Simulation summary

When Ni3Sn2Sb2 (Cm) is calculated with DFT-LDA, the energy of formation is -0.3 eV per atom. When Ni6GaBi (No. 25) is calculated with BLYP (remark: doubtful: it includes the strain energy of another functional's geometry), the energy of formation is 0.1 eV per atom. When Sc4Y3N7 (No. 12) is calculated with GGA-PBEsol, the energy of formation is -1.9 eV per atom. When GeBi2Sb2Se7 (P3m1) is calculated with rev-vdW-DF2, the energy of formation is -0.3 eV per atom. We ran RPBE on Ta2O5 (No. 139) and found that its energy of formation is -2.7 eV per atom. Experimentally, Ta2O5 (phase not stated) has a formation enthalpy of -2060 kJ/mol. We ran MS2 on Ti2GeSi3 (No. 5) (remark: doubtful: it includes the strain energy of another functional's geometry) and found that its energy of formation is -0.4 eV per atom. We ran revPBE on Au2TiMoO6 (No. 123) (remark: doubtful: it includes the strain energy of another functional's geometry) and found that its energy of formation is -1.2 eV per atom. We ran GGA-PBE on In3GaAlSb5 (No. 8) and found that its energy of formation is -0.1 eV per atom. When TlAu3O2 (No. 164) is calculated with MS2 (remark: doubtful: it includes the strain energy of another functional's geometry), the energy of formation is 0.1 eV per atom. When Nb4W2C3 (No. 12) is calculated with GGA-PBE, the energy of formation is -0.4 eV per atom. When Sm3FeSi2 (No. 62) is calculated with GGA-PBE, the energy of formation is -0.5 eV per atom. We ran rev-vdW-DF2 on Ge2SbBiTe5 (P3m1) and found that its energy of formation is -0.1 eV per atom. We ran GGA-PBE on Cr2WMoN4 (No. 156) (remark: doubtful: it includes the strain energy of another functional's geometry) and found that its energy of formation is -0.4 eV per atom. We ran r²SCAN on Ba2OsGaO6 (No. 225) (remark: not the ground state) and found that its energy of formation is -2.2 eV per atom. When In3Ga3P2As4 (No. 8) is calculated with PET-OMat-S (machine-learned potential), the energy of formation is -0.3 eV per atom. When K4Br3Cl (No. 229) is calculated with r²SCAN+D4, the energy of formation is -2.1 eV per atom.